DFT results

Pt4CoAl5 (P4/mmm) by BLYP → electronic DOS in a window of about ±0.2 eV centered on the Fermi energy 0.369 states/eV per atom, spin polarization near the Fermi level 1.17 %, max. atomic spin moment m<sub>s</sub> 0.691 μ_B